Calculated properties

1. TiAgCo4 in F-43m: MACE-MPA-0 (machine-learned potential) lowest optical phonon frequency at Γ (imaginary shown as negative) 108.1 cm^-1